Calculated properties

Compound	Space group	System	Theory	Remark	Defect formation enthalpy ΔH_f [eV]
Cd2 S2 Se3 Zn3	Cm	neutral antisite S on the Se sublattice (next to 4 Zn), 30-atom supercell, referenced to the pure elements	r2SCAN	-	-0.19
FePt2Ga	I4/mmm	neutral Pt vacancy, 32-atom cell, from the pure elements	r2SCAN+rVV10	-	1.62
Fe4 Hf1 Pd1	F4̄3m	neutral antisite Hf on the Pd sublattice, 24-atom supercell, referenced to the pure elements	r2SCAN	-	-0.45
Ca1 In9 La2	P4/mmm	neutral In vacancy (site 3 of 4), 24-atom supercell, referenced to the pure elements	PET-OMAD-S (machine-learned potential)	-	0.86
H2 Hf2 Pd1	I4/mmm	neutral Hf vacancy, 25-atom supercell, referenced to the pure elements	PET-MAD-S 1.6 (machine-learned potential)	-	1.92
Ag1 Mg2 Y1	Cmcm	neutral B interstitial, 32-atom supercell, referenced to the pure elements	r2SCAN+SOC	doubtful: it includes the strain energy of another functional's geometry	0.97
Mg1 S3 Zn2	Cmc2₁	neutral Zn vacancy, 48-atom supercell, referenced to the pure elements	HSE06	doubtful: it includes the strain energy of another functional's geometry	5.57
N1 Ta1 V1	P3m1	neutral N vacancy, 27-atom supercell, referenced to the pure elements	HSE06	doubtful: it includes the strain energy of another functional's geometry	2.56
Hf1 Ni2 Si2 Ti1	R3m	neutral Ni vacancy (next to 3 Hf, 4 Si and 1 Ti), 24-atom supercell, referenced to the pure elements	SevenNet-l3i5 (machine-learned potential)	-	1.31
S3 Se5 Sn2 V2	-	neutral S vacancy (site 1 of 3) in a sheet, 36-atom supercell, referenced to the pure elements	SevenNet-0 (machine-learned potential)	-	1.20
Cd1 Pb1 Se8 Zn6	P4̄2m	neutral Zn vacancy (site 2 of 3), 32-atom supercell, referenced to the pure elements	BEEF-vdW	doubtful: it includes the strain energy of another functional's geometry	1.32
Mo1 Pt4 Si6 V1	Pm	neutral Si vacancy (site 1 of 6), 24-atom supercell, referenced to the pure elements	HSE06	doubtful: it includes the strain energy of another functional's geometry	3.25